Calculated properties

## amorphous SiO₂ surface bearing 4.1 OH per square nanometre, etch step (*O)2SiF2 + HF(g) + NH3(g) → (*O)SiF3 + *OH + NH3(g) (HF breaking the Si-O back bond, with NH3 as the proton's relay; once the site has reacted with 1 HF), initial bond lengths at one Si site: Si–F 1.57 and 1.57 Å, Si–O 1.61 and 1.61 Å, cell area 1.45 nm²
ωB97M-V//r2SCAN+rVV10 with a CCSD(T) cluster correction results
remark: not checked against measurements; a proton is already shared or passed in the adsorbed state; one patch of a glass that a learned potential made; one site of one small amorphous model; the surface is metastable, as it has a lower form
pre-reaction coadsorption energy of both molecules, negative when bound: -1.36 eV